Calculated properties

## TiSi2 (space group Fddd), Zn randomly substituted for Si, defect-to-lattice-site ratio 11.9:100, corresponding to 18% of the silicon positions
r²SCAN on PBEsol geometries results
Fermi-level DOS per atom: 0.53 states/(eV atom)

## VSi2 (space group P6222), free-standing 0.65 nm diameter [2-1-10] nanowire, 12 atoms per repeat, as V4Si8
PBEsol on rescaled r²SCAN geometries results
remark: partly reconstructed from the ideal cut; functionals differ widely on its moments
Fermi-level DOS per atom: 0.684 states/(eV atom)

## AuAl2 (space group Fm-3m), freestanding 1.49-nm-diameter nanowire oriented along the [110] direction, Al27Au14 per period, 41 atoms in total
PBEsol + non-self-consistent spin-orbit coupling on rescaled r²SCAN geometries results
remark: partly reconstructed from the ideal cut
Fermi-level DOS per atom: 0.420 states/(eV atom)

## CuAl2 (space group I4/mcm), Sb randomly substituted for Al, defect-to-lattice-site ratio 2.9:100, corresponding to 4% of the aluminum positions
r²SCAN on PBEsol geometries results
Fermi-level DOS per atom: 0.31 states/(eV atom)